Computed values

- Zr2C in P42/mnm, No. 136: PBEsol phonon-limited basal-plane resistivity at 300 K 22.23 micro-ohm cm, c-axis electron-phonon resistivity at 300 K 21.11 micro-ohm cm, e-ph coupling constant 0.337, electronic mean free path at T = 300 K 6.346 nm
- NiRhAl2 in P3m1, No. 156, in the NiCuAl2 lattice: PBEsol phonon-limited basal-plane resistivity at 300 K 10.73 micro-ohm cm, c-axis electron-phonon resistivity at 300 K 24.38 micro-ohm cm, e-ph coupling constant 0.308, electronic mean free path at T = 300 K 7.582 nm
- Ti3W3Al2C4 in P3m1, No. 156: r2SCAN phonon-limited basal-plane resistivity at 300 K 58.11 micro-ohm cm, c-axis electron-phonon resistivity at 300 K 717.8 micro-ohm cm, e-ph coupling constant 0.545, electronic mean free path at T = 300 K 2.626 nm
- CaMgSn in P63mc, No. 186: PBEsol (remark: doubtful) phonon-limited basal-plane resistivity at 300 K 27.93 micro-ohm cm, c-axis electron-phonon resistivity at 300 K 53.83 micro-ohm cm, e-ph coupling constant 0.128, electronic mean free path at T = 300 K 20.27 nm
- Sc2SbSe in R3m, No. 160, in the Sc2SbTe lattice: r2SCAN phonon-limited basal-plane resistivity at 300 K 102.8 micro-ohm cm, c-axis electron-phonon resistivity at 300 K 268.4 micro-ohm cm, e-ph coupling constant 0.842, electronic mean free path at T = 300 K 1.888 nm
- Zr3CuPtNiAl3 in P-6: r2SCAN phonon-limited basal-plane resistivity at 300 K 101.7 micro-ohm cm, c-axis electron-phonon resistivity at 300 K 27.00 micro-ohm cm, e-ph coupling constant 0.302, electronic mean free path at T = 300 K 5.548 nm
- WC-type RuB: r2SCAN phonon-limited basal-plane resistivity at 300 K 4.966 micro-ohm cm, c-axis electron-phonon resistivity at 300 K 18.43 micro-ohm cm, e-ph coupling constant 0.239, electronic mean free path at T = 300 K 16.71 nm
- Ta2NbMo3C3 in P3m1, No. 156: r2SCAN phonon-limited basal-plane resistivity at 300 K 15.33 micro-ohm cm, c-axis electron-phonon resistivity at 300 K 13.66 micro-ohm cm, e-ph coupling constant 0.370, electronic mean free path at T = 300 K 8.385 nm